Calculated properties

rock-salt NaF, +1.5% equibiaxial strain in (111); PET-OMat-S (machine-learned potential); E(ε) − E(0): 1.545 meV atom⁻¹; average of the two in-plane principal stresses (tension taken as positive): 1.265 GPa